We ran PBEsol on rescaled r2SCAN geometries on (100) cleavage with Zn replacing Cu atoms at the fracture plane in copper [Fm-3m] (3.92 Zn atoms/nm² (1 per 4 primitive surface cells), charge-neutral supercell, cleaved between atomic layers 1.79 Å apart) (remark: the same calculation in r2SCAN missed its lab check) and found that its segregation energy per Zn atom from the bulk to the relaxed fracture surface (negative for an embrittler) is -0.29 eV and its relative change in relaxed work of separation with respect to the pure crystal is -5.1 %.